crystal	case	theory	remark	defect-induced change in the 3d binding energy of one lanthanum atom 2.9 Å from the center of the defect (initial-state model, relative to the perfect crystal) [eV]	defect-induced change in the 3d binding energy of one lanthanum atom 3.1 Å from the center of the defect (initial-state model, relative to the perfect crystal) [eV]	defect-induced change in the 3d binding energy of one lanthanum atom 3.8 Å from the center of the defect (initial-state model, relative to the perfect crystal) [eV]	defect-induced change in the 3d binding energy of one lanthanum atom 4.5 Å from the center of the defect (initial-state model, relative to the perfect crystal) [eV]	defect-induced change in the 3d binding energy of one lanthanum atom 4.8 Å from the center of the defect (initial-state model, relative to the perfect crystal) [eV]	defect-induced change in the 3d binding energy of one lanthanum atom 4.9 Å from the center of the defect (initial-state model, relative to the perfect crystal) [eV]
A-type La2O3	silicon on the lanthanum site next to strontium on the lanthanum site, defect charge of -2	r²SCAN	such values missed their lab check, which had only other elements	-0.03	-0.23	-0.36	-0.52	-0.07	-0.20